{"formula": "L12 LiAl3", "case": "(111) surface plane, 14.0 Å film", "xc": "PBE+D3", "work function [eV]": 4.1}
{"formula": "WMoO4", "sg": "Cm, #8", "case": "free-standing 2D crystal, 3 layers", "xc": "r²SCAN+D3(BJ)", "valence band maximum below the vacuum level [eV]": 6.5}
{"formula": "CdMgCl4", "case": "free-standing 2D crystal", "xc": "GGA-PBE", "calculated energy gap [eV]": 4.2}
{"formula": "ZrCoH3", "sg": "Cmcm, #63", "case": "(100) surface plane, 5.3 Å film", "xc": "GGA-PBE", "separation of the film's two opposite outermost atomic planes [angstrom]": 3.980, "closest atom–atom distance [angstrom]": 1.599}